Computed values

Q: What does PBE+D3 give for tetragonal Zn2CdMgTe4 [P-4m2]?
A: The volume is 31.0 Å³/atom.

Q: What does DFT-LDA give for trigonal Al2PSb [P3m1] ([11-20] axis strained uniaxially by -1.5%)?
A: The energy relative to the unstrained cell is 1.799 meV/atom and the uniaxial stress, positive in tension is -1.556 GPa.

Task: estimate the GGA-PBEsol result for cubic BiInK2I6 [Fm-3m] (under 4.5 GPa).
Answer: volume 39.0 Å³/atom

Task: estimate the DFT-LDA result for PtNi2 [I4/mmm].
Answer: volume 11.8 Å³/atom